Compound, System, Functional, Remark, "log10(reaction probability per collision from the gas) at 300 °C, site blocking by the layer ignored"
BH3(a) → BH2(a) + H(a) on the Rh(111) surface with a preadsorbed chlorine density of 7.0 atoms/nm², 1.01 nm² cell, harmonic transition-state theory on optB88-vdW//rev-vdW-DF2, the same calculation in rev-vdW-DF2 missed its lab check on clean surfaces' barriers; any barrier to entering the layer is left out, 0.0
reaction Ru(EtCp)2* → Ru(cyclo[C(CHCH3)CHCHCHCH])(EtCp)* + H* on Ru(0001) precovered with 7.5 NH per nm², 1.59 nm² cell, harmonic transition-state theory on optB88-vdW//rev-vdW-DF2, "the same calculation in rev-vdW-DF2 missed its lab check on clean surfaces' barriers; any barrier to entering the layer is left out; may be too fast, as any rise to the separated fragments isn't counted", -4.8